Computed values

Cd1 Mg2 O3 (space group P-3m1) by the study of doping limits (r²SCAN+rVV10, against HSE06's band edges) -> n-type dopability limit below the conduction-band minimum (CBM) 0.34 eV, p-type Fermi level limit above E_v 0.53 eV